Task: estimate the r²SCAN, harmonic result for orthorhombic BeSiN2 (Pna2_1, No. 33) (element: Be).
Answer: one-dimensional root-mean-square displacement of beryllium at 298 K from r2SCAN 0.065 Å